Simulation summary

Task: estimate the r2SCAN with HSE06 band edges result for a N atom occupying an O lattice site in BiSnSbO6 (P312).
Answer: unpaired electrons (charge 0) 1 and unpaired electrons (charge -1) 0.00

Q: What does r2SCAN+rVV10 with HSE06 band edges give for V on Zn's site in HgZn3Te4 (Pmn21) (site 2a at 0 0.83 0.5) (remark: further charges may be stable)?
A: The unpaired electrons (charge +1) is 2 and the unpaired electrons (charge 0) is 3.